DFT results

orthorhombic WMoIrCo (space group Pmmm) by optPBE-vdW => density of states within about 0.2 eV of the Fermi level 0.592 states/eV per atom, mean Fermi velocity 5.635 10⁵ m/s
hexagonal erbium disilicide by MACE-MPA-0 (machine-learned potential) (remark: not the ground state) => volume 19 Å³/atom
Pd4Ni (space group I4/mmm), -2% uniaxial strain along [110] by PBEsol => lattice constant a 2.699 Å, lattice constant c 18.88 Å, density 11.70 g/cm³, mean distance to the nearest neighbour 2.609 Å, shortest distance from Ni to its first shell of neighbours 2.548 Å, longest distance from Ni to its first shell of neighbours 2.699 Å
trigonal MgZn3Se3Te (space group P3m1) by WC => volume 25 Å³/atom
monoclinic disodium peroxide (space group C2/m) by HISS => theoretical band gap 5.0 eV
tetragonal AgScGeS4 (space group I-4) by HSE06 => theoretical smallest direct gap 2.837 eV
trigonal NbWSi2C4 (space group P3m1) by PET-OMAD-S (machine-learned potential) => elastic constant C44 4.23 GPa, Poisson's ratio (Hill average) 0.416
ilmenite-type zinc tin trioxide, biaxially strained by +3% in the (0001) plane by PBEsol (remark: without LO-TO splitting) => highest zone-center phonon 574 cm-1
4H-SnS2 (space group P63mc) by HSE06+D3 => lattice constant a 3.648 Å, lattice constant c 12.17 Å, density 4.329 g/cm³, mean distance to the nearest neighbour 2.557 Å, shortest distance from Sn to its first shell of neighbours 2.557 Å, longest distance from Sn to its first shell of neighbours 2.557 Å [measured: a = 3.649 Å (C27 polytype); SnS2 (berndtite, P-3m1): density = 4.5 g/cm³ (synthetic)]
rhombohedral Mo2TiTe6 (space group R-3) by LDA => density of states within about 0.4 eV of the Fermi level 0.601 states/eV per atom
tetragonal RbClF (space group I4/mmm) by HSE06+BSE => binding energy of the lowest direct exciton 3.533 eV, energy of the lowest bright exciton 3.683 eV
ZrGeO4 (space group I41md), on the lattice of ZrPbO4 by GW (G₀W₀@HSE06) => theoretical smallest direct gap 2.960 eV
orthorhombic AuS2Br (space group C2221) by PET-OMat-S+D3(BJ) (machine-learned potential) (remark: without LO-TO splitting) => highest zone-center phonon 632 cm-1
rhombohedral KHBr2 (space group R-3m) by PET-OMat-S (machine-learned potential) => bulk modulus 9 GPa
NbWTi2Si4 (space group Pmm2) by BEEF-vdW => density of states within about 0.2 eV of the Fermi level 0.540 states/eV per atom
hexagonal tin monoarsenide (space group P63/mmc) by LDA => density of states within about 0.2 eV of the Fermi level 0.284 states/eV per atom